Calculated properties

Germanium-site aluminum (site 1 of 2) in HfZrGe2O8 (space group I-4m2) (substitution level 1/6) was studied in GGA-PBEsol (remark: doubtful), where its total spin magnetic moment of the cell equals 0.934 μB.

Within GGA-PBEsol, MnFe4B2Si (space group I4/mcm) is found to have a lattice parameter a of 5.491 Å, a lattice constant c of 10.13 Å, a calculated density of 7.134 g/cm^3, an average nearest-neighbor distance ⟨d_NN⟩ of 2.093 Å and an avg. distance from Mn to its 4 NNs of 2.185 Å.

A neutral tin antisite on the silicon site (next to 3 C) in Sn2Si3C4Ge (space group Cm) (30-atom host supercell, chemical potentials taken from the elemental phases) was studied in AM05 (remark: doubtful: it includes the strain energy of another functional's geometry), where its E_f equals 0.55 eV.

Within PBE+D3(BJ), sulfur-site iodine in Ga4TeSSe2 (space group P3m1) (substitution level 1/4) (remark: doubtful) is found to have a substitution energy E_sub of 1.17 eV.

Within GGA-PBE, wurtzite Si0.5Ge0.5 (10-10) (film thickness: 16.9 Å, termination: H) is found to have an ionization potential of 4.31 eV.

Within revPBE, ordered Si0.5Ge0.5O2 (010) (space group Cmmm) (15.5 Å thin film) (remark: doubtful: it includes the strain energy of another functional's geometry) is found to have a surface energy per unit area of 0.71 J/m^2.

Within MACE-MPA-0 (machine-learned potential), C substituting for N (next to 3 Ge) in Ge3Si3N8 (space group R3) (1 in 16) is found to have a substitution energy E_sub of 2.22 eV.

SnPb2GeSe4 (space group P4/mmm) was studied in MACE-MPA-0 (machine-learned potential), where its formation enthalpy equals -0.41 eV atom⁻¹.